- 2H-AlN, complex formed by a Sc-on-Al substitution and a Ca-on-Al substitution (Sc$_\text{Al}$–Ca$_\text{Al}$), charge +1, spin 1, about Cs symmetry, nucleus: Al with 4 N at 1.85 to 1.91 Å, 1.91 Å from the atom with the most spin, mean of 2 alike: DD-PBE0 on HSE06 geometries (remark: the isotropic part lacks core polarization) a$_{iso}$(²⁷Al) -13.9 MHz, ²⁷Al dipolar hyperfine coupling b (A$_{∥}$ = a$_{iso}$ + 2b) 0.38 MHz
- alpha-Al$_{2}$O$_{3}$, Ir-on-Al substitution (Ir$_\text{Al}$), charge -2, spin 1, about C3 symmetry, nucleus: Al with 6 O at 1.91 to 1.93 Å, 2.7 Å from the atom with the most spin: PBEsol on HSE06 geometries (remark: this charge is never the stable one; the isotropic part lacks core polarization) a$_{iso}$(²⁷Al) -3.59 MHz, ²⁷Al dipolar hyperfine coupling b (A$_{∥}$ = a$_{iso}$ + 2b) 0.64 MHz